With DFT-PBE, we obtain for a two-dimensional structure of Bi3AsSe6 (uniaxially strained by +2.4% along a shortest lattice vector) an average electron effective mass of 0.12 m_0. Calculations on Ti3SiO8 (#10) (biaxially strained by -1.2% in the (001) plane) with LAK (remark: doubtful) yield an average electron effective mass of 1.06 m_0. With DFT-r2SCAN, we obtain for HfSiC2 (#156) (uniaxial strain ε = -1% along [0001]) an average electron effective mass of 0.34 m_0. Calculations on KLaTiO4 (#129) (biaxially strained by +1.6% in the (001) plane) with DFT (LDA) yield an average electron effective mass of 0.78 m_0. With DFT-PBEsol, we obtain for GeTi2O6 (C2) (remark: doubtful) an average electron effective mass of 1.84 m_0. Calculations on LiBaB3S6 (Cc) (+2% biaxial strain in the (001) plane) with DFT-PBE (remark: doubtful) yield an average electron effective mass of 1.60 m_0. Calculations on K6ZnSe4 (#186) with DFT-r2SCAN yield an average electron effective mass of 0.32 m_0. Calculations on Ge2COS (#9) (biaxially strained by +1.5% in the (001) plane) with DFT-PBEsol yield an average electron effective mass of 0.37 m_0. Calculations on NaAgCl2 (#123) with LDA+SOC yield an average electron effective mass of 0.28 m_0. With DFT-PBE, we obtain for InAl2P2As (#156) an average electron effective mass of 0.36 m_0. Calculations on HfSi4C5 (#82) with GLLB-SC yield an average electron effective mass of 0.91 m_0. With DFT-PBE, we obtain for Nb2O5 (P2/m) (-3% uniaxial strain along [010]) (remark: doubtful) an average electron effective mass of 0.94 m_0. Measurements on Nb2O5 (α) find an electron mass of 4 m_e (oxygen-deficient, n-type, Seebeck effect). With DFT-PBEsol, we obtain for Sc4C2TeSe (#160) (remark: doubtful) an average electron effective mass of 0.66 m_0. Calculations on ordered Sc0.75Al0.25N (#215) (uniaxial strain ε = -0.75% along [110]) with GLLB-SC yield an average electron effective mass of 0.44 m_0. With DFT-r2SCAN, we obtain for antifluorite Li2Te (under 2 GPa) an average electron effective mass of 0.34 m_0. With mBJ, we obtain for Ba2PbSnO6 (#225) an average electron effective mass of 0.16 m_0. Calculations on LiSiNO (Pca21) (-3.6% uniaxial strain along [010], other dimensions held) with r²SCAN+D3(BJ)-ATM yield an average electron effective mass of 0.50 m_0. Calculations on AlB7N8 (#187) (under 3 GPa) with PBE+D3(BJ) yield an average electron effective mass of 0.54 m_0. With DFT-r2SCAN, we obtain for Pb2HfTiO6 (#107) (biaxially strained by -2% in the (100) plane) an average electron effective mass of 0.50 m_0. Calculations on Cd2Mg6S5Se3 (P3m1) (+3% biaxial strain in the (0001) plane, other dimensions held) with DFT-PBEsol yield an average electron effective mass of 0.20 m_0. Calculations on MgLa2O4 (#139) with DFT-PBEsol yield an average electron effective mass of 0.54 m_0. Calculations on ZnSe (#156) (using the ZnS cell parameters) with DFT-r2SCAN yield an average electron effective mass of 0.15 m_0. In the lab, unstrained ZnSe (F-43m) shows an electron mass of 0.16 m_e (zone-centre band edge, estimated for 0 K). Calculations on a sheet of Re2Se3S (+1.5% biaxial strain in its plane) with GLLB-SC (remark: doubtful) yield an average electron effective mass of 1.05 m_0. Calculations on a two-dimensional structure of MoS2 with DFT-PBEsol yield an average electron effective mass of 0.46 m_0. With DFT-PBEsol, we obtain for Na4SnO4 (#2) an average electron effective mass of 0.38 m_0. Calculations on NaBaF3 (#221) with WC yield an average electron effective mass of 0.66 m_0. Calculations on SrPbHf2O6 (Fm-3m) with SCAN yield an average electron effective mass of 0.37 m_0. Calculations on W2TeO9 (Cmmm) (+4.5% shear strain between [001] and [010]) with DFT-PBE (remark: doubtful) yield an average electron effective mass of 0.26 m_0. With TPSS, we obtain for Pb2ScTaS6 (C2/m) (remark: doubtful) an average electron effective mass of 0.45 m_0. With DFT-PBE, we obtain for cubic BaCl2 (Fm-3m) (-1.5% uniaxial strain along [001]) an average electron effective mass of 0.41 m_0. With PBEsol+D3, we obtain for Na2Bi2S3Te (Cm) (-0.8% uniaxial strain along [100]) an average electron effective mass of 0.21 m_0. With DFT-PBE, we obtain for Ca3ZrSn2O9 (#65) an average electron effective mass of 0.30 m_0.